Calculations on a surface Cu atom (bonded to 9 Cu, and to Sn of the adsorbate; 0.1 Å below the adsorbate-free surface's top heavy atom) beside reacted SnI4 (split into I2Sn (on Cu) and 2 × I (on Cu)) on adsorbate-free Cu(111) (coverage 1.14 × 10¹⁴ cm⁻²) with r2SCAN+rVV10 (remark: other products may be lower) yield a shortest Cu–Cu bond length of 2.43 Å, a longest Cu–Cu bond length of 2.53 Å and a substrate–adsorbate bond distance d(Cu–Sn) of 2.58 Å.